Task: estimate the isotropic Eliashberg theory in r²SCAN result for hexagonal PdH (palladium hydride) in P6$_3$mc, #186.
Answer: isotropic Eliashberg T$_c$ (r2SCAN) 1.8 K
Measurements on PdH (Fm-3m) find a superconducting temperature of 9 K (approximate, H/Pd about 1).

Task: estimate the r2SCAN result for Ca3Y5As4 in R-3m.
Answer: ΔE$_f$ -1.17 eV per atom

Task: estimate the r2SCAN result for tetragonal PdSrH in P4/mmm, #123.
Answer: ΔE$_f$ -0.57 eV per atom

Task: estimate the vdW-DF-cx result for orthorhombic HgRaTeS in Cmc2$_1$, #36.
Answer: crystal density 7.29 g/cm³ and energy relative to the most stable decomposition products 34 meV atom⁻¹